Calculated properties

crystal & space group & system & functional & result \\
\hline
Hf$_{2}$ZrRh & P4/mmm, #123 & - & DFT (r2SCAN) & enthalpy of formation -0.46 eV/atom \\
In$_{5}$AlP$_{4}$As$_{2}$ & P3m1, #156 & ε$_{biax}$ = +2.4% in the (0001) plane, all other strains zero & GW (G0W0 from HSE06) & calculated minimum direct band gap 1.184 eV \\
Mn$_{3}$W$_{3}$Si$_{2}$ & R32, #155 & - & MACE-MPA-0 (machine-learned potential) & atomic volume 13.1 A^3/atom \\
In7P2As3Sb2 & R3m & - & PET-OMat-S (machine-learned potential) & lowest zone-centre optic mode frequency (negative when imaginary) 21.26 1/cm \\